Calculated properties

With optB86b-vdW, we obtain for Sn₃Te₄ (R-3m, No. 166) a magnetization M of 0.0 μ_B/atom.

With r2SCAN, we obtain for ordered Hf₁.₅Zr₀.₅C (R-3m, No. 166) a V/N of 17 Å^3/atom.

Calculations on a (221)-oriented surface of Ti₃Sn (Pm-3m, No. 221) with r2SCAN yield a surface formation energy of 1.7 J/m².

Calculations on Li₄Ni₃Sn₃Nb₂O₁₆ (Cm, No. 8) with r2SCAN+U yield an E_form of -2.1 eV/atom.

Calculations on MnRu2Al3 (P4/mmm) with r2SCAN yield a V/N of 14 Å^3/atom.

Calculations on KLiF2 (P4/nmm) with r2SCAN yield a magnetization M of 0.0 μ_B/atom.

With r2SCAN, we obtain for Y₃Co₄ (Immm, No. 71) a V/N of 19 Å^3/atom.

With r2SCAN+U+rVV10, we obtain for Ra8Y4CuW3O24 (I4/mmm) a shear elastic modulus of 75 GPa and an elastic modulus (E) of 190 GPa.

With r2SCAN, we obtain for the (323) surface of Ti6MnRu5 (Immm) (no spin) an electron work function of 3.7 eV.

Calculations on Sc₂Se₂S (C2/m, No. 12) with r2SCAN+rVV10 yield a magnetization M of 0.0 μ_B/atom.

Calculations on Li₂Fe(CO₃)₂ (P2₁/c, No. 14) with HSE06 yield a largest local moment of 3.45 μ_B, a net magnetization of 0.00 T and an energy change from FM to the most stable non-FM ordering of -2 meV per magnetic atom.

Calculations on ordered In₀.₇₅Al₀.₂₅P (P-43m, No. 215) with AFQMC on cohesion (against r2SCAN) yield an auxiliary-field quantum Monte Carlo correction to the cohesive energy of 0.11 eV/atom.

With r2SCAN, we obtain for a (11-2)-oriented surface of FeCo₄Ga (C2/m, No. 12) an electron work function of 4.7 eV.

With r2SCAN+rVV10, we obtain for Li₂BeI₄ (I-42m, No. 121) a density of 3.83 g/cc, a decomposition energy ΔE_d (compound minus competing phases) of 12 meV atom⁻¹ and a cohesive energy E_c of 2.90 eV/atom.

With r2SCANh, we obtain for Ruddlesden–Popper Sr₃V₂O₇ a largest local moment of 0.75 μ_B, a net magnetization of 0.00 T and an energy change from FM to the most stable non-FM ordering of -60 meV per magnetic atom.

With r2SCAN with spin-orbit coupling, we obtain for Pt₃Pb₂Se₂ (Cmcm, No. 63) an E_inv (r2SCAN, negative for inverted bands) of -0.11 eV.